{"compound": "AlGa3N4", "space_group": "P-43m", "method": "PET-OMat-S (machine-learned potential)", "formation energy [eV per atom]": -0.7}
{"compound": "PdPt4Ni3", "space_group": "P4mm", "method": "PBE", "formation energy [eV per atom]": 0.0}
{"compound": "Zn4SnMgO6", "space_group": "P3m1", "method": "MACE-MPA-0 (machine-learned potential)", "formation energy [eV per atom]": -1.7}
{"compound": "Li2Na2SSe", "space_group": "R3m", "method": "r2SCAN", "formation energy [eV per atom]": -1.3}